Simulation summary

Within r2SCAN, cubic Mg$_{2}$Ni$_{6}$C [Fm-3m, cubic] is found to have a Drude plasma frequency of 2.01 eV, an rms band velocity at the Fermi level of 4.29 ×10⁵ m/s and a ρ$_{0}$ × λ of 53.7 ×10⁻¹⁶ Ω m². Within r2SCAN, rhombohedral NbV$_{2}$C$_{2}$ [R-3m, rhombohedral] is found to have a Drude plasma frequency of 4.75 eV, an rms band velocity at the Fermi level of 4.40 ×10⁵ m/s, a ρ$_{0}$ × λ of 10.4 ×10⁻¹⁶ Ω m², a minimum plasma frequency of 4.69 eV, a maximum Drude plasma frequency of 4.85 eV and a ρλ product along the best axis of 10.0 ×10⁻¹⁶ Ω m². monoclinic LaPTe [P2$_{1}$/m, monoclinic] was studied in r²SCAN+rVV10, where its Drude plasma frequency equals 1.74 eV, its rms band velocity at the Fermi level equals 3.52 ×10⁵ m/s, its ρ$_{0}$ × λ equals 67.6 ×10⁻¹⁶ Ω m², its minimum plasma frequency equals 1.14 eV, its maximum Drude plasma frequency equals 2.24 eV and its ρλ product along the best axis equals 49.4 ×10⁻¹⁶ Ω m². Within r2SCAN, Zr3B4 [Immm] is found to have a Drude plasma frequency of 4.28 eV, an rms band velocity at the Fermi level of 4.59 ×10⁵ m/s, a ρ$_{0}$ × λ of 13.9 ×10⁻¹⁶ Ω m², a minimum plasma frequency of 3.20 eV, a maximum Drude plasma frequency of 5.46 eV and a ρλ product along the best axis of 8.71 ×10⁻¹⁶ Ω m². Mo2Mn3Ni [P63/mmc] was studied in r2SCAN, where its Drude plasma frequency equals 1.76 eV, its rms band velocity at the Fermi level equals 1.48 ×10⁵ m/s, its ρ$_{0}$ × λ equals 25.8 ×10⁻¹⁶ Ω m², its minimum plasma frequency equals 1.67 eV, its maximum Drude plasma frequency equals 1.92 eV and its ρλ product along the best axis equals 22.0 ×10⁻¹⁶ Ω m². monoclinic MgZr$_{2}$Nb [C2/m, monoclinic] was studied in r2SCAN, where its Drude plasma frequency equals 4.26 eV, its rms band velocity at the Fermi level equals 4.22 ×10⁵ m/s, its ρ$_{0}$ × λ equals 12.2 ×10⁻¹⁶ Ω m², its minimum plasma frequency equals 3.64 eV, its maximum Drude plasma frequency equals 4.93 eV and its ρλ product along the best axis equals 9.41 ×10⁻¹⁶ Ω m². Within r2SCAN, Ti5Ga4 [P63/mcm] is found to have a Drude plasma frequency of 2.45 eV, an rms band velocity at the Fermi level of 2.10 ×10⁵ m/s, a ρ$_{0}$ × λ of 18.7 ×10⁻¹⁶ Ω m², a minimum plasma frequency of 1.75 eV, a maximum Drude plasma frequency of 3.46 eV and a ρλ product along the best axis of 10.1 ×10⁻¹⁶ Ω m². Within r2SCAN, monoclinic Co$_{6}$Ge$_{5}$ [C2/m, monoclinic] is found to have a Drude plasma frequency of 1.99 eV, an rms band velocity at the Fermi level of 2.06 ×10⁵ m/s, a ρ$_{0}$ × λ of 28.5 ×10⁻¹⁶ Ω m², a minimum plasma frequency of 1.62 eV, a maximum Drude plasma frequency of 2.47 eV and a ρλ product along the best axis of 20.3 ×10⁻¹⁶ Ω m². Within r2SCAN, hexagonal GdCu$_{2}$Zn$_{3}$ [P6/mmm, hexagonal] is found to have a Drude plasma frequency of 5.17 eV, an rms band velocity at the Fermi level of 6.01 ×10⁵ m/s, a ρ$_{0}$ × λ of 12.0 ×10⁻¹⁶ Ω m², a minimum plasma frequency of 4.78 eV, a maximum Drude plasma frequency of 5.86 eV and a ρλ product along the best axis of 9.67 ×10⁻¹⁶ Ω m². Within r2SCAN, tetragonal Sc$_{5}$Si$_{2}$Sb [I4/mcm, tetragonal] is found to have a Drude plasma frequency of 1.97 eV, an rms band velocity at the Fermi level of 2.10 ×10⁵ m/s, a ρ$_{0}$ × λ of 29.4 ×10⁻¹⁶ Ω m², a minimum plasma frequency of 1.71 eV, a maximum Drude plasma frequency of 2.09 eV and a ρλ product along the best axis of 26.9 ×10⁻¹⁶ Ω m². hexagonal Mg$_{3}$Ir$_{2}$PtIn$_{3}$ [P-62m, hexagonal] was studied in r2SCAN, where its Drude plasma frequency equals 4.54 eV, its rms band velocity at the Fermi level equals 5.75 ×10⁵ m/s, its ρ$_{0}$ × λ equals 15.1 ×10⁻¹⁶ Ω m², its minimum plasma frequency equals 3.89 eV, its maximum Drude plasma frequency equals 4.83 eV and its ρλ product along the best axis equals 13.9 ×10⁻¹⁶ Ω m². orthorhombic TiRh [Cmcm, orthorhombic] was studied in r2SCAN, where its Drude plasma frequency equals 2.42 eV, its rms band velocity at the Fermi level equals 2.63 ×10⁵ m/s, its ρ$_{0}$ × λ equals 24.6 ×10⁻¹⁶ Ω m², its minimum plasma frequency equals 1.25 eV, its maximum Drude plasma frequency equals 3.04 eV and its ρλ product along the best axis equals 15.3 ×10⁻¹⁶ Ω m². Within r2SCAN, tetragonal TiCrAg [P4/nmm, tetragonal] is found to have a Drude plasma frequency of 2.56 eV, an rms band velocity at the Fermi level of 3.78 ×10⁵ m/s, a ρ$_{0}$ × λ of 33.2 ×10⁻¹⁶ Ω m², a minimum plasma frequency of 1.45 eV, a maximum Drude plasma frequency of 2.97 eV and a ρλ product along the best axis of 27.1 ×10⁻¹⁶ Ω m². tetragonal Ru$_{2}$CuZn$_{9}$ [P4/mmm, tetragonal] was studied in r2SCAN, where its Drude plasma frequency equals 3.89 eV, its rms band velocity at the Fermi level equals 4.49 ×10⁵ m/s, its ρ$_{0}$ × λ equals 17.3 ×10⁻¹⁶ Ω m², its minimum plasma frequency equals 2.52 eV, its maximum Drude plasma frequency equals 4.42 eV and its ρλ product along the best axis equals 14.1 ×10⁻¹⁶ Ω m². Within r2SCAN, La2MgPt2Zn3 [Cm] is found to have a Drude plasma frequency of 3.39 eV, an rms band velocity at the Fermi level of 4.60 ×10⁵ m/s, a ρ$_{0}$ × λ of 21.1 ×10⁻¹⁶ Ω m², a minimum plasma frequency of 2.44 eV, a maximum Drude plasma frequency of 4.35 eV and a ρλ product along the best axis of 13.8 ×10⁻¹⁶ Ω m². Within r²SCAN+U+rVV10, triclinic Ni(O$_{2}$)Cl [P-1, triclinic] is found to have a Drude plasma frequency of 0.72 eV, an rms band velocity at the Fermi level of 0.90 ×10⁵ m/s, a ρ$_{0}$ × λ of 92.2 ×10⁻¹⁶ Ω m², a minimum plasma frequency of 0.47 eV, a maximum Drude plasma frequency of 0.99 eV and a ρλ product along the best axis of 54.5 ×10⁻¹⁶ Ω m².